## CoLaGe (Pnma, #62)
DFT (r2SCAN) results
plasma frequency: 1.76 eV
rms Fermi velocity: 2.27 ×10⁵ m/s
resistivity times mean free path: 40.3 ×10⁻¹⁶ Ω m²
lowest plasma frequency: 1.58 eV
highest plasma frequency: 1.92 eV
resistivity times mean free path along best axis: 33.2 ×10⁻¹⁶ Ω m²

## InZnCa2 (P4/mmm, #123)
DFT (r2SCAN) results
plasma frequency: 4.43 eV
rms Fermi velocity: 6.89 ×10⁵ m/s
resistivity times mean free path: 18.8 ×10⁻¹⁶ Ω m²
lowest plasma frequency: 3.56 eV
highest plasma frequency: 5.79 eV
resistivity times mean free path along best axis: 12.2 ×10⁻¹⁶ Ω m²

## Ba2FeInO6 (Fm-3m)
r2SCAN+U results
plasma frequency: 1.88 eV
rms Fermi velocity: 2.63 ×10⁵ m/s
resistivity times mean free path: 51.1 ×10⁻¹⁶ Ω m²
spin polarisation of current: 63 %

## Fe2Sb3As (Pm, #6)
DFT (r2SCAN) results
plasma frequency: 2.48 eV
rms Fermi velocity: 4.10 ×10⁵ m/s
resistivity times mean free path: 36.2 ×10⁻¹⁶ Ω m²
lowest plasma frequency: 1.58 eV
highest plasma frequency: 3.62 eV
resistivity times mean free path along best axis: 18.4 ×10⁻¹⁶ Ω m²

## AgY2Ge (P2_1/m, #11)
DFT (r2SCAN) results
plasma frequency: 2.34 eV
rms Fermi velocity: 2.97 ×10⁵ m/s
resistivity times mean free path: 29.6 ×10⁻¹⁶ Ω m²
lowest plasma frequency: 2.03 eV
highest plasma frequency: 2.52 eV
resistivity times mean free path along best axis: 24.2 ×10⁻¹⁶ Ω m²

## Sn2InMnSe4 (P2/m, #10)
r2SCAN+rVV10 results
plasma frequency: 2.40 eV
rms Fermi velocity: 4.82 ×10⁵ m/s
resistivity times mean free path: 44.7 ×10⁻¹⁶ Ω m²
lowest plasma frequency: 1.90 eV
highest plasma frequency: 2.72 eV
resistivity times mean free path along best axis: 36.0 ×10⁻¹⁶ Ω m²

## NiCo3Y4 (Pmm2, #25)
DFT (r2SCAN) results
plasma frequency: 1.20 eV
rms Fermi velocity: 1.62 ×10⁵ m/s
resistivity times mean free path: 61.1 ×10⁻¹⁶ Ω m²
lowest plasma frequency: 1.08 eV
highest plasma frequency: 1.35 eV
resistivity times mean free path along best axis: 52.0 ×10⁻¹⁶ Ω m²

## Al2GaZn (P4/mmm, #123)
DFT (r2SCAN) results
plasma frequency: 11.71 eV
rms Fermi velocity: 15.6 ×10⁵ m/s
resistivity times mean free path: 5.87 ×10⁻¹⁶ Ω m²
lowest plasma frequency: 11.31 eV
highest plasma frequency: 11.90 eV
resistivity times mean free path along best axis: 5.71 ×10⁻¹⁶ Ω m²

## GaPd8Sb2 (Immm, #71)
DFT (r2SCAN) results
plasma frequency: 4.34 eV
rms Fermi velocity: 6.27 ×10⁵ m/s
resistivity times mean free path: 17.2 ×10⁻¹⁶ Ω m²
lowest plasma frequency: 3.82 eV
highest plasma frequency: 4.94 eV
resistivity times mean free path along best axis: 13.7 ×10⁻¹⁶ Ω m²

## WLaN3 (Amm2, #38)
DFT (r2SCAN) results
plasma frequency: 1.36 eV
rms Fermi velocity: 3.53 ×10⁵ m/s
resistivity times mean free path: 130 ×10⁻¹⁶ Ω m²
lowest plasma frequency: 0.13 eV
highest plasma frequency: 1.69 eV
resistivity times mean free path along best axis: 85.0 ×10⁻¹⁶ Ω m²

## URuGa (P-62m)
DFT (r2SCAN) results
plasma frequency: 2.47 eV
rms Fermi velocity: 2.16 ×10⁵ m/s
resistivity times mean free path: 20.2 ×10⁻¹⁶ Ω m²
lowest plasma frequency: 2.43 eV
highest plasma frequency: 2.55 eV
resistivity times mean free path along best axis: 16.3 ×10⁻¹⁶ Ω m²

## AlCoV6 (Pm-3, #200)
DFT (r2SCAN) results
plasma frequency: 3.00 eV
rms Fermi velocity: 2.02 ×10⁵ m/s
resistivity times mean free path: 12.4 ×10⁻¹⁶ Ω m²